Computed values

Within r2SCAN on HSE06 geometries, a Tc dopant on a Ga site in monoclinic Ga2O3 (charge +1, spin 3/2, on the Ga site with 6 O at a mean 2.00 Å, about Cs symmetry, nucleus: Ga with 4 O at 1.82 to 1.89 Å, 3.45 Å from the atom with the most spin, mean of 2 alike) (remark: the isotropic part lacks core polarization; in a test radical the isotropic part was over 25% off the all-electron value) is found to have a Fermi contact term for ⁶⁹Ga of 11.6 MHz and a b(⁶⁹Ga) (axial hf term, A∥ = a + 2b) of 0.86 MHz.

a free-standing (110) film of 8 cation layers cut from monoclinic (P21/c) Hf0.5Zr0.5O2 (Hf and Zr in alternate planes, with 1 HCl taken up on each face per 38 Å² cell) was studied in r2SCAN+rVV10 (remark: not checked against measurements; sensitive to the arrangement of H), where its interlayer separation Δz between cation planes 7 and 8 (plane 1 on the higher-vacuum-level side) equals 1.399 Å.